HSEsol predicts that orthorhombic ordered Co₂Si₀.₅Ge₀.₅ (space group Pmc2₁) (using the Ru₄SiGe cell parameters) has a DOS within ~0.4 eV of E_F of 0.193 states/eV per atom, a spin polarisation in the vicinity of the Fermi level of 28.42 % and a largest atomic spin magnetic moment of 1.896 μ_B.
rev-vdW-DF2 predicts that trigonal InB₇P₆As₂ (space group P3m1) (-1.6% (0001) biaxial strain) has a volume of 13 Å3/atom.
LDA predicts that trigonal TiMo₂S₈ (space group P3̄m1) (using the ZrMo₂S₈ cell parameters) (remark: doubtful: the gap is so narrow that the bands may be inverted) has a m_e* of 1.89 m₀.
GGA-PBEsol predicts that hexagonal Cs₃Cl₂Br (space group P6̄m2) (uniaxially strained by +1.6% along [0001], zero transverse strain) has a total energy per atom referenced to zero strain of 0.785 meV atom⁻¹ and a uniaxial stress (tension positive) of 0.433 GPa.